{"compound": "NaPF6 (sodium hexafluorophosphate)", "space_group": "Fm-3m", "system": "electrons in the conduction band", "method": "HSE06 + spin-orbit coupling", "Seebeck coefficient α for a doping density of 1e+18/cm³ at 900 K [μV/K]": -578, "Seebeck coefficient α for a doping density of 1e+19/cm³ at 900 K [μV/K]": -381, "Seebeck coefficient α for a doping density of 1e+20/cm³ at 900 K [μV/K]": -193}